| compound | space group | case | method | remark | Li–C distance (6th to 7th nearest C atoms) [Å] | Li–C stretching force constant for the 6th to 7th nearest C atoms [eV/Å²] | Li–C distance (8th to 9th nearest C atoms) [Å] | Li–C stretching force constant for the 8th to 9th nearest C atoms [eV/Å²] | distance between Li and its 10th closest C neighbour [Å] | spring constant along the line from lithium to the 10th closest carbon atom [eV/Å²] |
|---|---|---|---|---|---|---|---|---|---|---|
| C | Fd-3m | interstitial Li, neutral, 1 unpaired electron | PBEsol | from a small supercell, whose images affect the defect strongly | 1.83 | 6.8 | 1.85 | 5.9 | 1.94 | 3.5 |